compound	space group	functional	cell volume per atom [Å3/atom]
tetragonal ZnNH2Cl	No. 107	r2SCAN meta-GGA	16.4
Li3Y3W2O12	Ia-3d	r2SCAN meta-GGA	11.3